Within transition-state theory on r2SCAN+rVV10, the reaction O-H* + Hf(NMe2)4 → O-Hf(NMe2)3* + HNMe2 (Hf(NMe2)4 = tetrakis(dimethylamido)hafnium) at a full inhibitor layer of 1,3-diisopropylimidazol-2-ylidene (bound by IiPr + H* → C9H17N2*; 0.7 per nm²) on amorphous SiO2 film surface with an areal OH density of 4.1/nm² (A = 1.45 nm², P = 10 Pa) (remark: not checked against measurements; from a constrained structure, not a true saddle; one patch of a glass that a learned potential made; the slab has a lower form; with estimated vibrations) is found to have a log10 of the site-normalized net reaction rate in s⁻¹ at 150 °C, with competing channels neglected of 4.1, a log10 of the site-normalized net reaction rate in s⁻¹ at 250 °C, with competing channels neglected of 4.1 and a log10 of the site-normalized net reaction rate in s⁻¹ at 350 °C, with competing channels neglected of 3.4.